Simulation summary

Calculations on a neutral Sc-on-Zr antisite defect (Sc_Zr) in ZrScMg (space group P4/nmm) (24 atoms per supercell, pure elements as reference) with PBEsol yield a ΔEf of 0.01 eV.